| compound | symmetry | system | method | remark | result |
|---|---|---|---|---|---|
| Sc3Y2Al3N8 | Cm | -0.8% biaxial strain in the (010) plane | DFT (PBE) | - | calculated band gap 0.90 eV |
| alpha-Br$_{3}$CsPb | - | under uniaxial strain of -0.8% in the [111] direction | DFT (PBEsol) | doubtful: the result may have an error that comes from the set-up or the analysis | effective mass of electrons 0.20 mₑ |
| tetragonal BaO$_{6}$SrTi$_{2}$ | P4mm | - | PBE+U | - | effective mass of electrons 0.71 mₑ |
| MgTaNbO6 | P-421m | - | DFT (r2SCAN) | - | lowest zone-center optical phonon frequency (negative if imaginary) -66.08 cm-1; average high-frequency dielectric constant 5.037; directionally averaged long-wavelength refractive index 2.244; double refraction (n$_{e}$ − n$_{o}$) 0.098 |
| tetragonal Hf$_{2}$MoN$_{4}$W | P4mm | - | PET-OMat-S (machine-learned potential) | - | average volume per atom 10.9 A^3/atom |
| rhombohedral Au$_{3}$Co$_{2}$ | R-3m | - | DFT (r2SCAN) | - | net magnetization 0.80 μB/atom |
| monoclinic AlAs$_{5}$Ga$_{7}$P$_{3}$ | Pm | +1% equibiaxial strain in (001) | DFT (PBEsol) | - | cell length a 6.900 angstrom; length of lattice vector b 3.985 angstrom; unit-cell parameter c 13.03 angstrom; density 4.629 g/cm3; avg. NN distance r$_{NN}$ 2.401 angstrom; shortest Al–neighbor distance in the first coordination shell 2.366 angstrom |
| monoclinic Ag$_{3}$Ir$_{3}$Mo$_{2}$W$_{4}$ | Pm | -3% equibiaxial strain in (001) | PET-OMAD-S (machine-learned potential) | - | average volume per atom 14.8 A^3/atom |
| orthorhombic Al$_{3}$La$_{2}$O$_{9}$Y | Cmmm | at 3 GPa | MACE-MPA-0 (machine-learned potential) | - | average volume per atom 10.7 A^3/atom |
| monoclinic Bi$_{4}$GeSe$_{8}$Sn | C2/m | - | PBE0 | doubtful: the step to a band edge, which was taken from another method's bands, may not hold here | calculated direct gap E$_{g}$,dir 1.210 eV |
| tetragonal CdTe$_{2}$Zn | P-4m2 | - | MACE-MPA-0 (machine-learned potential) | without LO-TO splitting | maximum zone-center phonon frequency (no LO-TO splitting) 152 cm-1 |
| BiSbTe$_{3}$ | - | atomically thin sheet, under an in-plane biaxial strain of +2% | DFT (LDA) | - | calculated direct gap E$_{g}$,dir 0.943 eV |
| orthorhombic Hf$_{3}$O$_{8}$Si | Immm | - | DFT (PBEsol) | - | calculated band gap 2.68 eV |
| orthorhombic AgFeGe$_{2}$O$_{6}$ | C222 | - | PBE+U | - | net magnetization 0.00 μB/atom |
| BiSbSe2Te | - | sheet | HSE03 | - | ionization potential 5.83 eV |
| orthorhombic O$_{6}$Pb$_{2}$TiZr | Pmm2 | -2.4% equibiaxial strain in (010) | DFT (PBE) | - | maximum first-shell Ti–neighbour separation r$_{max}$ 2.007 angstrom; strain perpendicular to the (010) plane 1.725 % |